r2SCAN gives KCr₃S₃ (P6₃/m) a net spin moment of 0.0 μ_B/atom. r2SCAN+rVV10 gives SnO₂ (I4/m) a net spin moment of 0.0 μ_B/atom. r2SCAN+rVV10 predicts that Li3Y4MgSn4Bi4 (Amm2) has a net spin moment of 0.0 μ_B/atom. r2SCAN+rVV10 predicts that Sr2CaAs2 (I-42d) has a net spin moment of 0.0 μ_B/atom. HSE06 predicts that GeSe (P63mc) has a net spin moment of 0.0 μ_B/atom. r2SCAN gives TiOsSi₆ (R-3) a net spin moment of 0.0 μ_B/atom. r2SCAN+rVV10 predicts that PdZrS₂ (P3m1) has a net spin moment of 0.0 μ_B/atom. r2SCAN predicts that Na₂Cd₃GeTe₃Se₃ (P1) has a net spin moment of 0.0 μ_B/atom. HSE06+D3 gives LiAlP₂Se₆ (P-31c) a net spin moment of 0.0 μ_B/atom. r2SCAN+rVV10 predicts that Sr₃Ag₈TiNb₃O₁₃ (P4/nmm) has a net spin moment of 0.0 μ_B/atom. r2SCAN+U predicts that LaGdCuTiO6 (P1) (remark: the magnetic order is undecided) has a net spin moment of 0.7 μ_B/atom. r2SCAN predicts that TbIn₃F₆ (R3) (remark: 4f moments left out) has a net spin moment of 0.0 μ_B/atom. r2SCAN gives Sc6GeSe5 (C2/m) a net spin moment of 0.0 μ_B/atom. HSEsol gives Li₂TaNbRh₂In₂ (P-4m2) a net spin moment of 0.0 μ_B/atom. r2SCAN predicts that AlB₃O₆ (Pnma) has a net spin moment of 0.0 μ_B/atom. PBEsol gives CaMg5Ta2O2N6 (Pc) a net spin moment of 0.0 μ_B/atom. r2SCAN predicts that Li₃NiIr₅Zn (Cm) (remark: the magnetic order is undecided) has a net spin moment of 0.0 μ_B/atom. r2SCAN+rVV10 gives TlSb3S5 (P21/c) a net spin moment of 0.0 μ_B/atom. r2SCAN+rVV10 predicts that In₃SbTe₂ (Immm) has a net spin moment of 0.0 μ_B/atom. r2SCAN gives HfMo₃O₈ (P6₃mc) a net spin moment of 0.0 μ_B/atom. r2SCAN predicts that Sc₃ZnAl₇Ge (Pmmm) has a net spin moment of 0.0 μ_B/atom. r2SCAN gives Mo₃Si₄ (I4/mmm) a net spin moment of 0.0 μ_B/atom. r2SCAN+rVV10 predicts that Ca₃YCoHf₅Ti₅SnO₂₈ (P1) has a net spin moment of 0.0 μ_B/atom. r2SCAN predicts that Mg₃WON₃ (Pm-3m) has a net spin moment of 0.0 μ_B/atom.